Calculated properties

monoclinic BiNaO2 (No. 15) by r2SCAN+D3 -> total width of the hyperbolic bands 392 1/cm, min. optical phonon freq. 78 1/cm